First-principles data

PET-OMAD-S (machine-learned potential) gives Ga$_{3}$Al$_{2}$P$_{2}$Sb$_{3}$ (R3m) a softest optical mode frequency at q = 0 (negative if unstable) of 33.99 cm-1.
r2SCAN+D4 predicts that RbBeCl$_{3}$ (Cmc2$_{1}$) has a mean atomic volume of 26.1 Å³/atom.
PET-MAD-S 1.6 (machine-learned potential) predicts that Pt4Se3S (I-42m) has a formation energy from the elements of -0.40 eV per atom.
rev-vdW-DF2 predicts that Sc$_{2}$InAlN$_{4}$ (R3m) has a CBM effective mass of 0.43 mₑ.